Compound  Functional  Remark  Thermodynamic threshold energy at 0 K [eV]
gas-phase DEA channel Ru(CO)4(NH3) + e⁻ → Ru(CO)4⁻ + NH3  r2SCAN-D4//ωB97X-D3(BJ)  not checked against measurements  -1.16
gas-phase dissociative electron attachment e⁻ + NbMe → Nb⁻ + CH3  CCSD(T)//ωB97X-D3(BJ)  not checked against measurements; an atom's spin-orbit lowering may be too small  1.68